{"formula": "Ni6CoZr2", "sg": "C2/m", "case": "neutral nickel monovacancy (VNi)", "xc": "r2SCAN meta-GGA", "change in net magnetic moment per vacancy [μB]": -0.39}
{"formula": "TaTe4", "sg": "P4/mcc", "xc": "r2SCAN+rVV10", "ΔHf [eV atom⁻¹]": -0.28}